Sr2ZrSnO6 in Fm-3m was studied in SevenNet-l3i5 (machine-learned potential), where its volume equals 14.3 Å³/atom.

WMoGeSi3 in Amm2 was studied in DFT (PBE), where its volume equals 14.1 Å³/atom.

GeBi2Se2Te2 in Imm2 was studied in PET-OMAD-S (machine-learned potential), where its volume equals 30.0 Å³/atom.

Within DFT (PBEsol), TiSi3O8 in P-4m2 (-1% uniaxial deformation along [001]) is found to have a volume of 18.8 Å³/atom.